{"compound": "InGaZnO4 (amorphous)", "system": "O atom (bonded to 1 In, 1 Ga and 2 Zn; 3.18 Å from the defect) at interstitial H (charge +1; as a hydroxyl; nearest metals Zn at 2.3 Å, Zn at 2.3 Å, Zn at 2.5 Å, In at 2.6 Å and Ga at 2.9 Å)", "method": "HSE06 on r²SCAN geometries", "remark": "such values missed their lab check; a learned potential made the glass", "quadrupole coupling C_Q of ¹⁷O [MHz]": 3.16}